With DFT (r2SCAN), we obtain for a neutral vacancy on the strontium sublattice in Pt$_{3}$Si$_{4}$Sr$_{2}$Zn in No. 115 (Sr-rich) a defect formation energy of 3.88 eV. Calculations on a neutral vacancy on the nickel sublattice in AgCa$_{6}$Ni$_{2}$ in No. 71 (4g site at (0, 0.12, 0), under Ni-rich conditions) with DFT (r2SCAN) yield a defect formation energy of 0.25 eV. Calculations on a neutral Al vacancy in Ni3Al4 in Ia-3d (site 48f at 0.01 0 0.25, Al-rich) with DFT (r2SCAN) yield a defect formation energy of 2.62 eV. Calculations on a neutral vacancy on the tellurium sublattice in AgHg$_{2}$InTe$_{4}$ in No. 121 (Te-rich) with r2SCAN+rVV10 yield a defect formation energy of 1.74 eV. Calculations on a neutral vacancy on the oxygen sublattice in β-CrHgO$_{4}$ (8g site at (0.24, 0.47, 0.25), under O-rich conditions) with DFT (r2SCAN) yield a defect formation energy of 2.55 eV. With DFT (r2SCAN), we obtain for a neutral S vacancy in BaB2S4 in Cc (site 4a at 0.48 0.14 0.4, S-rich) a defect formation energy of 2.25 eV. With DFT (r2SCAN), we obtain for the neutral point defect V_Ho in Ge2 Ho1 Pd2 in I4/mmm (under holmium-rich conditions) a defect formation energy of 4.11 eV. With DFT (r2SCAN), we obtain for a neutral vacancy on the silicon sublattice in LaRuSi in No. 129 (Si-rich) a defect formation energy of 4.06 eV.